Simulation summary

formula & space group & system & theory & remark & result \\
\hline
4H-SiC & - & pair made of Mg substituting for Si and the H interstitial, 4H polytype, charge 0, spin 1/2, on the quasi-cubic site of Si, about C1 symmetry, nucleus: C with 3 Si at 1.82 to 1.84 Å and 1 Mg at 2.06 Å, 3.5 Å from the atom with the most spin & r2SCAN on HSE06 geometries & - & net spin within the atom's Voronoi cell 0.123 electrons \\
surface step Ir(C2H5)Cl2* + H* → IrCl2* + C2H6* on the (111) face of iridium & - & - & harmonic transition-state theory on optB88-vdW//rev-vdW-DF2 & the same calculation in rev-vdW-DF2 missed its lab check on barriers & log10 of the site-normalized forward rate constant in s⁻¹ at unit coverages, 200 °C 5.6; log10 of the site-normalized forward rate constant in s⁻¹ at unit coverages, 300 °C 6.9; log10 of the site-normalized forward rate constant in s⁻¹ at unit coverages, 400 °C 7.8 \\
wurtzite-type AlN(0001) capacitor with Hf-terminated HfN(111) electrodes at zero bias & - & 8 cation layers thick, rock-salt HfN strained to match the film, abrupt interfaces, single domain & PBEsol on r2SCAN+rVV10 geometries & the same calculation in r2SCAN+rVV10 missed its lab check; includes any change in the interface's bonding & ΔΦ_B for electrons (P away from electrode − P toward electrode) -1.53 eV \\
gas-phase reaction InH2(OEt) → InH2(OH) + C2H4 & - & - & transition-state theory on PBE0-D3(BJ) & not checked against measurements & log10 k_uni (s⁻¹) in the high-pressure limit at 200 °C -13.9; log10 k_uni (s⁻¹) in the high-pressure limit at 300 °C -9.1; log10 k_uni (s⁻¹) in the high-pressure limit at 400 °C -5.7 \\
an adlayer of atomic Al on Mo(110) & - & 1.12 nm² cell & rev-vdW-DF2 & not checked against measurements; lies above a mixture of thinner and denser layers in rev-vdW-DF2 & mean energy of formation per adsorbate from Al(s) at 3.6 per nm² -0.76 eV; mean energy of formation per adsorbate from Al(s) at 5.3 per nm² -0.80 eV; mean energy of formation per adsorbate from Al(s) at 7.1 per nm² -0.83 eV; mean energy of formation per adsorbate from Al(s) at 8.9 per nm² -0.86 eV \\
the reaction CH3I* → CH3* + I* on Si-terminated Mo3Si(110) & - & - & harmonic transition-state theory on RPBE//rev-vdW-DF2 & - & base-10 logarithm of the forward reaction rate constant in s⁻¹ at 200 °C 3.5; base-10 logarithm of the forward reaction rate constant in s⁻¹ at 300 °C 5.1; base-10 logarithm of the forward reaction rate constant in s⁻¹ at 400 °C 6.2; log10 k_b (s⁻¹ per site, unit coverages) at 300 °C -5.1; log10 of the reactive sticking coefficient at 300 °C -9.4 \\
amorphous SiO2 slab terminated with OH at an areal density of 4.1 nm⁻² & - & etch step (*O)SiF3 + H2O(g) + H2O(g) → *OH + H2O(g) + SiF3(OH)(g) (H2O breaking the last Si-O back bond, with a second H2O as the proton's relay; once the site has reacted with 2 HF), reacting Si initially has nearest neighbors F at 1.56, 1.57 and 1.57 Å and O at 1.60 Å and loses its bond to the one at 1.60 Å, 1.45 nm² cell & transition-state theory on r2SCAN+rVV10 & this method missed its lab check on barriers; one patch of a glass that a learned potential made; one site of one small amorphous model; the products lie above the transition state; the surface is metastable, as it has a lower form & log10 of the elementary-step rate constant in s⁻¹ from the adsorbed state at T = 25 °C 2.8; log10 of the elementary-step rate constant in s⁻¹ from the adsorbed state at T = 250 °C 7.7; log10 of the elementary-step rate constant in s⁻¹ from the adsorbed state at T = 600 °C 10.3 \\
gaseous Ru(MeCp)2 & - & 10 Pa in 100 Pa of N2 & unimolecular rate theory on ωB97M-V//PBE0-D3(BJ) & this method missed its lab check on main-group rates & log10 of the upper limit to the total single-step unimolecular decomposition rate in s⁻¹ at 100 °C -37.4; log10 of the upper limit to the total single-step unimolecular decomposition rate in s⁻¹ at 200 °C -26.0; log10 of the upper limit to the total single-step unimolecular decomposition rate in s⁻¹ at 300 °C -18.5; log10 of the upper limit to the total single-step unimolecular decomposition rate in s⁻¹ at 400 °C -13.2; temperature at which the upper bound on the total single-step unimolecular decomposition rate constant reaches 0.01 s⁻¹ 790 °C \\
amorphous InGaZnO_x (In/Ga/Zn molar ratio 1/3/2) & - & O atom (neighbours Ga at 1.86 Å (which has 4 O), Zn at 2.09 Å (4 O), In at 2.13 Å (5 O), In at 2.39 Å (6 O)), sample 2, generated by quenching, no defect introduced, smeared by 1 eV, energy axis anchored to the peak position measured for ZnO & r2SCAN with a full core hole & such values missed their lab check; a learned potential made the glass & oxygen K-edge photoabsorption onset (defined by σ reaching 0.25 Mb) 532.25 eV; centroid energy of the O K-edge absorption spectrum between 528 and 548 eV 538.43 eV; E_peak (O K-edge XAS, peak 1 of 2) 534.2 eV; position of the 2nd of 2 oxygen K-edge absorption peaks 536.2 eV \\
single Ar atom on freestanding pristine hexagonal 2L-SiO2 & - & in the van der Waals well & HSE06-D3(BJ) on r2SCAN+rVV10 geometries & - & computed electronic bandgap at the Gamma point (periodic sheet, 84 atoms) 7.34 eV \\
BeCu & Pm-3m & - & PBEsol + Boltzmann transport & the same calculation in r2SCAN missed its lab check & electron-phonon resistivity ρ_e-ph at T = 295 K 3.99 uOhm cm; electron-phonon resistivity ρ_e-ph at T = 373 K 5.36 uOhm cm; electron-phonon resistivity ρ_e-ph at T = 673 K 10.4 uOhm cm \\
the aqueous half-reaction [MoOF4(HF)] + e⁻ ⇌ [MoF5(OH)]⁻ & - & - & r2SCAN-D4/SMD//B3LYP-D4 with no outer waters and a literature proton hydration energy & the same calculation in ωB97M-V/SMD missed its lab check; the method's mean absolute error on like measurements is 0.26 V & E° vs SHE 0.50 V \\
gas-phase LuBr homolysis to Lu and Br & - & - & PBE0-D3(BJ)//ωB97X-D3(BJ) & not checked against measurements; includes a large, rough spin-orbit shift; an atom's spin-orbit lowering may be too small & bond dissociation energy D_0 4.84 eV \\
monoclinic HfO2, space group P21/c, doped with samarium (6.25% of cation sites) and containing 1.56% compensating oxygen vacancies & - & zero stress, one Hf30Sm2O63 special quasirandom structure (SQS) & HSE06 on r2SCAN+rVV10 geometries & not checked against measurements; 4f levels left out & computed electronic band gap (counting any defect levels) 5.49 eV \\
one V atom on free-standing graphene with a six-atom hole (one ring) whose 6 rim atoms are replaced by N & - & - & r2SCAN+rVV10 & not checked against measurements; the atom falls into the opening, which then holds it; leaving the opening costs more & E_b for penetration through the sheet, from the landing site 0.00 eV \\
amorphous carbon-doped silicon oxide (SiCOH) with a methyl/Si molar ratio of two thirds (represented by Si27C18O45H54) & - & reaction Si-O + H2 → Si-H + H-O of one molecule with one Si-O bond, in the final state after cleaving one typical 1.64 Å bond of a 138° Si–O–Si bridge, attacked Si center with 3 O and 1 C ligands, leaving O linked to 2 Si & r2SCAN+rVV10 & the glass is a bond-switching model & net atomic charge on the attacked Si (Bader) 3.02 e; q_Bader(leaving O) -1.46 e; Bader charge of the molecule's attacking hydrogen -0.69 e; net atomic charge of the transferred H from Bader analysis 0.64 e \\
non-crystalline HfO2 layer over a non-crystalline SiO2 underlayer & - & Hf atom (bonded to 6 O at 1.97 to 2.73 Å; 2.1 Å from the defect's centre; 4.8 Å into the amorphous HfO2 from the interface) at an O vacancy (charge +1; spin moment 1 μB; 5.5 Å into the amorphous HfO2 from the interface) in a stack & r2SCAN ΔSCF on HSE06 geometries & atoms' shifts narrowly missed their lab check; one small model of the interface; the mean of any spin-split line; the frozen core made Hf's shifts 21% too large in test molecules & ΔE_B(Hf 4f) referenced to the average line position inside the a-HfO2 layer without the defect -0.60 eV \\
pristine surface of amorphous InGaZnO4 & - & F atom (bonded to Si) of intact adsorbed SiF4, adsorbate coverage of 0.86 per nm² & PBEsol ΔSCF on r2SCAN+rVV10 geometries & not checked against measurements; one small patch, and a learned potential made the glass & chemical shift ΔE_b of the fluorine 1s binding energy relative to fluorine bonded to silicon in SiF4 vapour -3.64 eV \\
Mo(CO)6 on clean Cu(111) & - & not dissociated, surface concentration 1.14E14 cm-2 & RPA@PBEsol//r2SCAN+rVV10 & not checked against measurements; at best metastable, as a reacted form is lower in r2SCAN+rVV10 & energy of adsorption, negative when adsorption is favorable -0.32 eV \\
an adlayer of SiH on Si-terminated NiSi2(111) & - & 1.15 nm² cell & rev-vdW-DF2 & - & electron work function at a surface coverage of 0.9 nm⁻² 4.72 eV; average net Bader charge on each adsorbate at 0.9 nm^-2 0.03 e; electron work function at a surface coverage of 5.2 nm⁻² 4.61 eV; average net Bader charge on each adsorbate at 5.2 nm^-2 0.06 e; electron work function at a surface coverage of 9.5 nm⁻² 4.32 eV; average net Bader charge on each adsorbate at 9.5 nm^-2 0.06 e \\
IrO(OH)2⁺ → O⁺ + Ir(OH)2 in the gas phase & - & - & ωB97M-V//ωB97X-D3(BJ) & not checked against measurements; includes a large, rough spin-orbit shift; a ground state's spin is unsure; spin-contaminated & ΔE_diss(0 K) 9.05 eV \\
SiO adsorbed on Al-terminated θ-CuAl2(001) & - & - & r2SCAN+rVV10//rev-vdW-DF2 & the same calculation in rev-vdW-DF2 missed its lab check on binding energies & G_ads (harmonic), 10 Pa, 200 °C -1.73 eV; G_ads (harmonic), 10 Pa, 300 °C -1.47 eV; G_ads (harmonic), 10 Pa, 400 °C -1.22 eV \\
alpha-Al2O3 & - & pair made of Si substituting for Al and an Al monovacancy, charge -2, C3 symmetry, atom: the defect's Si, with 6 O as neighbours & PBEsol at r2SCAN's lattice & - & highest single-atom vibrational wavenumber with all other atoms frozen 525 cm^-1 \\
uncovered Ru(0001) substrate & - & recoil ejection of Ru from the surface, 8.643 eV of kinetic energy imparted along the outward normal to the outermost Ru, bound to the surface by 9 Ru–Ru bonds, 0.76 nm² supercell at 0 K, one MD run & r2SCAN molecular dynamics & - & height of the Ru atom above its initial position at 14.32 fs 0.57 Å; height of the Ru atom above its initial position at 26.45 fs 1.01 Å; height of the Ru atom above its initial position at 42.33 fs 1.55 Å; height of the Ru atom above its initial position at 60.51 fs 2.08 Å; height of the Ru atom above its initial position at 78.39 fs 2.52 Å; height of the Ru atom above its initial position at 104.54 fs 3.05 Å \\
gas-phase dissociative electron attachment e⁻ + APTES → CH3CH2OSi(OCH2CH3)CH2CH2CH2NH2 + OEt⁻ & - & parent molecule: (3-aminopropyl)triethoxysilane & PBE0-D3(BJ)//ωB97X-D3(BJ) & not checked against measurements & thermodynamic threshold (T = 0 K) 3.35 eV \\
Pt(111) (clean surface) & - & ordered monolayer of the thiol C6H6S (R-SH → RS* + ½ H2, R = phenyl) & optB88-vdW on rev-vdW-DF2 geometries & this kind of calculation missed its lab check & grafting density giving the lowest per-molecule energy (of 3.75, 4.28 and 5) 3.75 molecules/nm² \\
isolated slab with 4 metal-atom layers built from bulk ferroelectric Pca21 ZrO2 in the (010) orientation & - & polar axis [001], F-substituted surfaces, 2 O per 27 Å² on each face exchanged for 2 F apiece & PBEsol on r2SCAN+rVV10 geometries & not checked against measurements; it may have no barrier to the lower form; only metastable & specific surface energy (mean of both faces, relative to the crystal and free HF and H2O at 0 K) -0.92 J/m^2; ΔE vs. bulk m-phase (P21/c) and free HF and H2O at 0 K -334.3 meV per cation; substitution energy per O replaced with 2 F, relative to the clean slab, with HF as reactant and H2O as by-product (negative if exothermic) -2.188 eV; unsigned vacuum potential jump ΔV_vac between opposite faces 1.63 eV \\
aqueous [AsO(OH)2]⁻ & - & trigonal pyramidal, singlet & ωB97M-V/SMD//B3LYP-D4 with no outer waters & - & IAO charge on As 1.24 e; average IAO charge per hydroxide ligand -0.54 e; IAO atomic charge of the oxido ligand -1.17 e; partial charge on the most positive H atom from intrinsic atomic orbital analysis 0.373 e \\
the aqueous reaction Si(NH2)3(N(SiH3)2) + H3PO4 → Si(NH2)3(OP(O)(OH)2) + SiH3(NHSiH3) & - & undissociated molecules at 1 mol/L in pure water, no explicit solvent & r2SCAN-D4/SMD//B3LYP-D4 & checked against only a few measurements & free energy of reaction ΔG_r (T = 25 °C) -80.7 kJ/mol \\
gaseous RhHCp(OH)(CO) & - & - & ωB97X-D3(BJ) & - & net dipole moment 3.64 D \\
SnH3⁻ formation by dissociative electron capture in gaseous SnH3(vinyl) with loss of a C2H3 radical & - & - & r2SCAN-D4//ωB97X-D3(BJ) & not checked against measurements & thermodynamic threshold (T = 0 K) 1.09 eV \\
amorphous In-Zn oxide (In:Zn = 1:1) & - & O atom (bonded to 1 In and 2 Zn; 2.26 Å from the defect) at interstitial H (charge -1; as a hydroxyl; nearest metals In at 2.6 Å, In at 2.7 Å, In at 2.7 Å, Zn at 2.9 Å and Zn at 3.1 Å) & r2SCAN meta-GGA & such values missed their lab check; a learned potential made the glass; metals trap two of the electrons, and in HSE06 such forms are almost never as stable as charge +1; includes a lasting rearrangement of the glass & nuclear quadrupole coupling constant C_Q of ¹⁷O -3.20 MHz; quadrupolar asymmetry parameter η_Q 0.67 \\